{"formula": "ZrPt9Al2", "sg": "#123", "xc": "r2SCAN meta-GGA", "real part ε1 of the complex permittivity for 633 nm light": 16, "optical dielectric constant (imaginary part, 633 nm)": 32}
{"formula": "Pa3B2C4", "sg": "Immm", "xc": "r2SCAN meta-GGA", "real part ε1 of the complex permittivity for 633 nm light": 7.8, "optical dielectric constant (imaginary part, 633 nm)": 18}
{"formula": "Sr2Ni3Ge5", "sg": "#72", "xc": "r2SCAN meta-GGA", "real part ε1 of the complex permittivity for 633 nm light": -3.9, "optical dielectric constant (imaginary part, 633 nm)": 13}
{"formula": "LaNb2Ge2", "sg": "I4/mmm", "xc": "r2SCAN meta-GGA", "real part ε1 of the complex permittivity for 633 nm light": 5.2, "optical dielectric constant (imaginary part, 633 nm)": 25}
{"formula": "TiRh2", "sg": "#65", "xc": "r2SCAN meta-GGA", "real part ε1 of the complex permittivity for 633 nm light": 3.7, "optical dielectric constant (imaginary part, 633 nm)": 39}
{"formula": "Ba2Pd2Bi", "sg": "Immm", "xc": "r2SCAN+rVV10", "real part ε1 of the complex permittivity for 633 nm light": 6.0, "optical dielectric constant (imaginary part, 633 nm)": 13}
{"formula": "Ba5ScS6", "sg": "#12", "xc": "r2SCAN+rVV10", "real part ε1 of the complex permittivity for 633 nm light": 3.8, "optical dielectric constant (imaginary part, 633 nm)": 0.27}
{"formula": "LiBiSn2Se4", "sg": "P2/m", "xc": "r2SCAN+rVV10", "real part ε1 of the complex permittivity for 633 nm light": 3.0, "optical dielectric constant (imaginary part, 633 nm)": 30}
{"formula": "Y2Ni3B6", "sg": "#65", "xc": "r2SCAN meta-GGA", "real part ε1 of the complex permittivity for 633 nm light": -4.8, "optical dielectric constant (imaginary part, 633 nm)": 18}
{"formula": "LuCo3B2", "sg": "#191", "xc": "r2SCAN meta-GGA", "real part ε1 of the complex permittivity for 633 nm light": -2.1, "optical dielectric constant (imaginary part, 633 nm)": 20}
{"formula": "ScCu4ZnGa2", "sg": "#166", "xc": "r2SCAN meta-GGA", "real part ε1 of the complex permittivity for 633 nm light": -6.8, "optical dielectric constant (imaginary part, 633 nm)": 12}
{"formula": "Mg3RhIn4", "sg": "#139", "xc": "r2SCAN meta-GGA", "real part ε1 of the complex permittivity for 633 nm light": -11, "optical dielectric constant (imaginary part, 633 nm)": 23}
{"formula": "MgRh2Ge", "sg": "#225", "xc": "r2SCAN meta-GGA", "real part ε1 of the complex permittivity for 633 nm light": 5.0, "optical dielectric constant (imaginary part, 633 nm)": 15}
{"formula": "Pd8AgGe2", "sg": "#71", "xc": "r2SCAN meta-GGA", "real part ε1 of the complex permittivity for 633 nm light": -10, "optical dielectric constant (imaginary part, 633 nm)": 20}
{"formula": "Ag3ZrF8", "sg": "#221", "xc": "r2SCAN meta-GGA", "real part ε1 of the complex permittivity for 633 nm light": 2.8, "optical dielectric constant (imaginary part, 633 nm)": 0.01}
{"formula": "NbVW4Mo2", "sg": "P-4m2", "xc": "r2SCAN meta-GGA", "real part ε1 of the complex permittivity for 633 nm light": -1.3, "optical dielectric constant (imaginary part, 633 nm)": 24}
{"formula": "Nb2MoRh", "sg": "#123", "xc": "r2SCAN meta-GGA", "real part ε1 of the complex permittivity for 633 nm light": -14, "optical dielectric constant (imaginary part, 633 nm)": 40}
{"formula": "Ba2CaIn2Bi4", "sg": "#12", "xc": "r2SCAN+rVV10", "real part ε1 of the complex permittivity for 633 nm light": 8.9, "optical dielectric constant (imaginary part, 633 nm)": 15}
{"formula": "Cu3GeO4", "sg": "I-42m", "xc": "r2SCAN+U", "real part ε1 of the complex permittivity for 633 nm light": 2.5, "optical dielectric constant (imaginary part, 633 nm)": 1.2}
{"formula": "Y2Ir3Si5", "sg": "Ibam", "xc": "r2SCAN meta-GGA", "real part ε1 of the complex permittivity for 633 nm light": 3.2, "optical dielectric constant (imaginary part, 633 nm)": 13}
{"formula": "ε-dititanium nitride", "sg": "#136", "xc": "r2SCAN meta-GGA", "real part ε1 of the complex permittivity for 633 nm light": 5.7, "optical dielectric constant (imaginary part, 633 nm)": 19}
{"formula": "A-site-ordered perovskite BiCu3Cr4O12", "xc": "r2SCAN+U", "real part ε1 of the complex permittivity for 633 nm light": 6.5, "optical dielectric constant (imaginary part, 633 nm)": 1.8}
{"formula": "CaPd4CuSn2", "sg": "#166", "xc": "r2SCAN meta-GGA", "real part ε1 of the complex permittivity for 633 nm light": -4.5, "optical dielectric constant (imaginary part, 633 nm)": 11}
{"formula": "Y2Al", "sg": "P63/mmc", "xc": "r2SCAN meta-GGA", "real part ε1 of the complex permittivity for 633 nm light": -1.2, "optical dielectric constant (imaginary part, 633 nm)": 14}
{"formula": "MoCr2Ni9", "sg": "#123", "xc": "r2SCAN meta-GGA", "real part ε1 of the complex permittivity for 633 nm light": -2.8, "optical dielectric constant (imaginary part, 633 nm)": 40}
{"formula": "Pd5InAl2", "sg": "#139", "xc": "r2SCAN meta-GGA", "real part ε1 of the complex permittivity for 633 nm light": -9.4, "optical dielectric constant (imaginary part, 633 nm)": 14}
{"formula": "ordered Hf1.5Zr0.5Si", "sg": "#42", "xc": "r2SCAN meta-GGA", "real part ε1 of the complex permittivity for 633 nm light": 4.8, "optical dielectric constant (imaginary part, 633 nm)": 18}
{"formula": "Bi3Te4", "sg": "#166", "xc": "r2SCAN+rVV10", "real part ε1 of the complex permittivity for 633 nm light": 6.6, "optical dielectric constant (imaginary part, 633 nm)": 57}
{"formula": "Ca8RhAg2", "sg": "C2/m", "xc": "r2SCAN meta-GGA", "real part ε1 of the complex permittivity for 633 nm light": -7.7, "optical dielectric constant (imaginary part, 633 nm)": 6.7}
{"formula": "LiThPdGe2", "sg": "#119", "xc": "r2SCAN meta-GGA", "real part ε1 of the complex permittivity for 633 nm light": 4.5, "optical dielectric constant (imaginary part, 633 nm)": 18}
{"formula": "ZnIn3", "sg": "#62", "xc": "r2SCAN meta-GGA", "real part ε1 of the complex permittivity for 633 nm light": -40, "optical dielectric constant (imaginary part, 633 nm)": 18}
{"formula": "ScTiN2", "sg": "#166", "xc": "r2SCAN meta-GGA", "real part ε1 of the complex permittivity for 633 nm light": -0.24, "optical dielectric constant (imaginary part, 633 nm)": 2.6}